Simulation summary

crystal, space group, method, total magnetic moment per atom [μB/atom]
Co5CuIn6, #65, DFT (r2SCAN), 0.4